Task: estimate the r2SCAN+rVV10 result for rock-salt lead selenide in Fm3̄m, #225.
Answer: mean phonon frequency ⟨ω⟩ for Pb atoms 58 1/cm and mean phonon frequency ⟨ω⟩ for Se atoms 107 1/cm

Q: What does r2SCAN+U+rVV10 give for triclinic NH₄FeBr₃ in P1, #1?
A: The mean phonon frequency ⟨ω⟩ for N atoms is 586 1/cm, the mean phonon frequency ⟨ω⟩ for H atoms is 1682 1/cm, the mean phonon frequency ⟨ω⟩ for Fe atoms is 147 1/cm and the mean phonon frequency ⟨ω⟩ for Br atoms is 99 1/cm.

Task: estimate the r2SCAN+rVV10 result for orthorhombic CsSm₂CuSe₄ in Cmcm, #63.
Answer: mean phonon frequency ⟨ω⟩ for Cs atoms 74 1/cm, mean phonon frequency ⟨ω⟩ for Sm atoms 102 1/cm, mean phonon frequency ⟨ω⟩ for Cu atoms 112 1/cm and mean phonon frequency ⟨ω⟩ for Se atoms 139 1/cm

Task: estimate the r2SCAN+rVV10 result for Cs2SiS3 in C2/m.
Answer: mean phonon frequency ⟨ω⟩ for Cs atoms 56 1/cm, mean phonon frequency ⟨ω⟩ for Si atoms 386 1/cm and mean phonon frequency ⟨ω⟩ for S atoms 222 1/cm

Task: estimate the r2SCAN+rVV10 result for orthorhombic ordered BaTe₀.₇₅Se₀.₂₅ in Pmmm, #47.
Answer: mean phonon frequency ⟨ω⟩ for Ba atoms 82 1/cm, mean phonon frequency ⟨ω⟩ for Te atoms 85 1/cm and mean phonon frequency ⟨ω⟩ for Se atoms 95 1/cm

Task: estimate the r2SCAN+rVV10 result for monoclinic benzonitrile in Pc, #7.
Answer: mean phonon frequency ⟨ω⟩ for C atoms 804 1/cm, mean phonon frequency ⟨ω⟩ for H atoms 1626 1/cm and mean phonon frequency ⟨ω⟩ for N atoms 681 1/cm

Task: estimate the DFT-r2SCAN result for trigonal CaPdTeO₆ in P3̄1c, #163.
Answer: mean phonon frequency ⟨ω⟩ for Ca atoms 203 1/cm, mean phonon frequency ⟨ω⟩ for Pd atoms 274 1/cm, mean phonon frequency ⟨ω⟩ for Te atoms 250 1/cm and mean phonon frequency ⟨ω⟩ for O atoms 472 1/cm

Task: estimate the DFT-r2SCAN result for CsSbO2 in C2/c.
Answer: mean phonon frequency ⟨ω⟩ for Cs atoms 62 1/cm, mean phonon frequency ⟨ω⟩ for Sb atoms 160 1/cm and mean phonon frequency ⟨ω⟩ for O atoms 378 1/cm